Computed values

Within MS2, C-site B (site 4 of 4) in SnSi₅C₆ (No. 146) (1 out of 12) (remark: doubtful: it includes the strain energy of another functional's geometry) is found to have a substitution energy of 1.58 eV.

Within MACE-MPA-0+D3(BJ) (machine-learned potential), Hf2TiZrS8 (P2/m) is found to have an enthalpy of formation of -1.59 eV/atom.

Within PBE+D3, a sheet of brucite MgH₂O₂ (No. 164) (layer number N = 1) is found to have an enthalpy of formation of -1.76 eV/atom.

Within PET-MAD-S 1.6 (machine-learned potential), a (010)-oriented Nb₂Se₃ surface (No. 11) (5.2 Å slab) is found to have a specific surface energy of 0.82 J/m2.

Within PET-OMat-S+D3(BJ) (machine-learned potential), 1T-HfSe₂ (No. 164) is found to have a mean atomic volume of 24.3 Å3/atom.

Mo-site Sb in MoNbN₂ (No. 187) (1 out of 9) was studied in PBEsol, where its length of lattice vector a equals 2.916 Å, its lattice constant c equals 5.708 Å, its avg. dopant–NN distance (6 neighbors) equals 2.330 Å and its change in cell volume per atom equals 2.344 %.

a (010)-oriented NiCoGeSi surface (No. 26) (5.8 Å slab) was studied in PBEsol, where its specific surface energy equals 2.27 J/m2.

Within PBEsol, a (001)-oriented Ni₄ZrAs₂ surface (No. 136) (3.7 Å slab) is found to have an average nearest-neighbour interatomic distance of 2.370 Å, a film thickness (nucleus to nucleus) of 2.535 Å and a shortest interatomic distance of 2.329 Å.